When tetragonal Ba2GeSiN4 [I-4] is calculated with MN12-SX, the calculated lowest direct bandgap is 3.862 eV.

We ran r2SCAN+D3(BJ) on triclinic Bi3SbS4Br4 [P1] (+2.4% biaxial strain parallel to (100), zero out-of-plane strain) and found that its average nearest-neighbor distance is 2.698 angstrom, its shortest Sb–neighbor distance in the first coordination shell is 2.471 angstrom and its maximum first-shell Sb–neighbour separation r_max is 2.552 angstrom.

When cubic Sr2Rh [Fm-3m] is calculated with r²SCAN, the ΔHf is -0.12 eV/atom.

When orthorhombic MoNi5 [Cmmm] (at 2 GPa) is calculated with r²SCAN, the volume is 11.1 Å^3/atom.

When orthorhombic InAlGa2Sb4 [Amm2] is calculated with PBEsol, the ΔHf is -0.09 eV/atom.

We ran rVV10 on trigonal Hf2SnSe4Te2 [P3m1] and found that its bulk modulus B0 is 31 GPa.

We ran r²SCAN on rhombohedral AcKSe2 [R-3m] (-3% biaxial strain parallel to (0001), zero out-of-plane strain) and found that its E_strain is 18.19 meV/atom and its average in-plane stress (σxx + σyy)/2 (tensile > 0) is -2.972 GPa.

When hexagonal SrIn5 [P6/mmm] is calculated with r²SCAN, the phonon contribution to the basal-plane electrical resistivity at 300 K is 30.48 uOhm cm, the c-axis resistivity due to electron-phonon scattering at 300 K is 85.11 uOhm cm, the electron-phonon coupling constant λ is 1.157 and the electron mean free path λ (300 K) is 3.933 nm.

We ran HSE06 on orthorhombic K5H4Cl [Immm] and found that its calculated lowest direct bandgap is 4.731 eV.

We ran HSE06 on monoclinic LiC2S2 [C2/m] and found that its ΔHf is -0.11 eV/atom.

When hexagonal MgNi2Zn3 [P6/mmm] is calculated with rev-vdW-DF2, the density of states N(E) averaged over approximately EF ± 0.2 eV is 0.431 states/eV per atom.

When Ge3SeTe2 [Immm] is calculated with HSE06, the calculated lowest direct bandgap is 0.412 eV.